Simulation summary

CsFeTiO₄ in P6₃ / r2SCAN+U / largest local moment: 3.78 μB / saturation magnetization: 0.00 T / magnetic energy difference ΔE = E_other − EFM (lowest-energy other order): -7.1 meV per magnetic atom
Cs₂SrTa₂O₇ in Cmmm / r2SCAN+rVV10 / net spin moment: 0.00 μ_B/atom
CsLaTe2 in R-3m / r2SCAN+rVV10 / mean atomic volume: 42.9 Å3/atom
epsilon-FeSi, no spin / r2SCAN+rVV10 / calculated VBM–CBM gap: 0.33 eV; vs observed: FeSi (B20 (ε), P213): band gap 0.05 eV
NaAu3Tl2As2 in R3m / r2SCAN+rVV10 / G: 10 GPa / elastic modulus: 27 GPa
TiCoGe in Pnma / DFT (r2SCAN) / mean atomic volume: 13.7 Å3/atom
Pb₂GaSbO₆ in R3 / r2SCAN+rVV10 / net spin moment: 0.00 μ_B/atom
Eu3BN2Cl3 in C2 / r2SCAN+U, with Eu²⁺ and U = 5 eV / bottom of the unoccupied 4f states (r2SCAN+U): 10.6 eV / position of the highest occupied 4f level (r2SCAN+U): 0.4 eV
RbTiSe₂ in R3̄m / DFT (r2SCAN) / net spin moment: 0.00 μ_B/atom
AlBO₃ in Pna2₁ / DFT (r2SCAN) / net spin moment: 0.00 μ_B/atom
PbCuO2 in P4/nmm / r2SCAN+rVV10 / G: 45 GPa / elastic modulus: 109 GPa
CsKSe in Pnma / r2SCAN+rVV10 / mean atomic volume: 37.5 Å3/atom
AlHfTaO₆ in Fdd2 / DFT (PBE) / mean atomic volume: 12.6 Å3/atom
SrOs₂O₇ in I4/mmm / DFT (r2SCAN) / formation energy per atom: -1.43 eV atom⁻¹
Li₃SbO₄ in I4/mmm / DFT (r2SCAN) / calculated density: 4.70 g/cm3 / cohesive energy: 4.29 eV atom⁻¹
NaPF6 in I4/m / hybrid DFT (HSE06) / calculated Eg^dir: 9.87 eV
TiNb in Pm3̄m / DFT (r2SCAN) / formation energy per atom: 0.09 eV atom⁻¹
O3-KCrS₂ / DFT (HSE06) / Eg (HSE06 starting point for G₀W₀): 2.48 eV
LiMn3Fe3P4 in P-6m2 / DFT (PBE) / anisotropy field μ0H_A (PBE): 1.1 T / dimensionless magnetic hardness κ from DFT-PBE: 0.83 / PBE-calculated bound on the magnetic energy product BH: 125 kJ/m³ / μ_0M (PBE): 0.79 T
CoFe4GeO8 in Imm2 / r2SCAN+U / formation energy per atom: -1.60 eV atom⁻¹
Y₂TcO₄ in Cmce, double counting: following, kelvin: 1200 / PBEsol+DMFT at 1200 K / spectral weight on magnetic ions normalised to the total at the poorer edge of the DMFT energy gap, assigned 0 if there is no gap or a broad band sets it: 0.0 %
Zr2O3Te in P4/nmm / hybrid DFT (HSE06) / calculated Eg^dir: 1.81 eV
Rb3BAs2 in C2/c / DFT (PBE) / formation energy per atom: -0.34 eV atom⁻¹
CuFeO(PO₄) in Pnma / r2SCANh / calculated Eg^dir: 2.92 eV / calculated density: 4.44 g/cm3